Computed values

Within TPSS, a wolframite-type TaInO4(001) slab (10.3 Å thin film) is found to have a VBM depth below vacuum of 6.73 eV. Within HSE06, an isolated sheet of CoMn2O6 is found to have a VBM depth below vacuum of 9.56 eV. Within LDA, a SnHfGe2O8(100) slab in Cmmm (9.7 Å thin film) is found to have a VBM depth below vacuum of 8.06 eV. a Hg2CdSTe2(100) slab in Imm2 (11.2 Å thin film) was studied in LDA, where its VBM depth below vacuum equals 5.25 eV. a GaLaSe2(110) slab in Pmc2_1 (10.2 Å thin film) was studied in HSE06, where its VBM depth below vacuum equals 4.63 eV. An isolated sheet of ordered Sn0.5Ge0.5Se2 in C2/c (2 monolayers) was studied in HSE12, where its VBM depth below vacuum equals 6.50 eV. Within LDA, an isolated sheet of Sb6S4Te5 in C2/m (1-layer) is found to have a VBM depth below vacuum of 5.41 eV. Within HSE06, a RbSb(010) slab in P2_1/c (7.2 Å thin film) is found to have a VBM depth below vacuum of 3.04 eV.